At the r2SCAN+rVV10 level, the reaction Si-Si + HF → Si-F + H-Si of one molecule with one Si-Si bond in amorphous Si₄₀O₇₀ cell representing SiOₓ at x = 1.75 (attack on Si bonded to 3 O and 1 Si at one representative 2.32 Å bond, displacing Si bonded to 3 O and 1 Si at 104°, 114° and 115° to the breaking bond) (remark: the glass is a bond-switching model; other bonds change too) shows a zero-point energy correction to the transition-state energy relative to the free gas and the empty glass of -0.03 eV.